At the PET-OMAD-S (machine-learned potential) level, LiO8 [Cm, #8] shows a volume of 11 Å³/atom.

At the r2SCAN-L level, ordered Cs1.5K0.5Se [P-4m2, #115] shows a formation energy of -1.2 eV/atom.